First-principles data

compound, symmetry, theory, computed minimum vertical gap between the valence and conduction bands [eV], computed Eg (with SOC) [eV]
CdZn4O5, Cmc21, HSE06, 2.10, 2.09